Calculated properties

Fr2Na3I5 (C2/m, No. 12) / DFT (r2SCAN) / compression modulus: 12 GPa
LiSb3O4I2 (Amm2, No. 38) / DFT (r2SCAN) / formation energy from the elements: -1.29 eV atom⁻¹
Sc2AsO (R-3m) / DFT (r2SCAN) / crystallographic density D_x: 4.868 g/cm^3 / mean NN distance: 2.431 Å / length of lattice vector a: 3.512 Å / lattice parameter c: 17.32 Å / average distance from the O site to its 6 nearest neighbors: 2.367 Å
B7P2Bi3Sb2 (R3m, No. 160) / Hartree-Fock / calculated electronic band gap: 5.86 eV
strontium gallate (SrGa2O4) (P2_1, No. 4) / DSH / calculated electronic band gap: 6.70 eV [measured: SrGa2O4 (phase not stated): optical gap 4.7 eV (optical absorption)]
ZrTeSe2S2 (P-1) / DFT (r2SCAN) (remark: doubtful: it includes the strain energy of another functional's geometry) / formation energy from the elements: -0.81 eV atom⁻¹
SrLuZn2Si2 (P-3m1, No. 164) / MS0 / density of states within about 0.2 eV of the Fermi energy: 0.422 states/eV per atom
In5N2PSbAs (Cm) / DFT (PBEsol) / density of states within about 0.2 eV of the Fermi energy: 0.143 states/eV per atom
ordered Ga0.4Al0.6P (I-4m2, No. 119), under 3 GPa / PET-OMat-S (machine-learned potential) / lowest zone-center optical phonon frequency (negative if imaginary): 86.93 cm-1
MnNi5Sn2N2 (I4/mmm) / DFT (PBEsol) / formation energy from the elements: -0.13 eV atom⁻¹
ScSnTe (P4/nmm), at 1 GPa / DFT (PBEsol) / atomic volume: 23.9 Å³ per atom
SrRhGa (P4/nmm), +0.75% biaxial strain in the (001) plane / r2SCAN+SOC / density of states within about 0.2 eV of the Fermi energy: 0.224 states/eV per atom / E_strain: 0.899 meV atom⁻¹ / average in-plane stress (tensile positive): 0.955 GPa
KAlSeTe (I2_12_12_1, No. 24), uniaxial ε_[010] = +3.6%, ε_⊥ = 0 / mBEEF / E_strain: 6.995 meV atom⁻¹ / uniaxial normal stress (compression negative): 1.866 GPa
ZrTa2C (Cmmm, No. 65), under biaxial strain of -1% in the (001) plane / DFT (PBEsol) / density of states within about 0.2 eV of the Fermi energy: 0.475 states/eV per atom / mean carrier speed at the Fermi energy: 3.848 10⁵ m/s / E_strain: 4.560 meV atom⁻¹ / average in-plane stress (tensile positive): -4.621 GPa
TaW2B6 (R-3m, No. 166), uniaxial ε_[11-20] = -1.5%, ε_⊥ = 0 / DFT (r2SCAN) / lowest zone-center optical phonon frequency (negative if imaginary): 101.2 cm-1
Sc3CuAl3Ge2 (P-62m, No. 189) / DFT (PBEsol) / calculated electronic band gap: 0.00 eV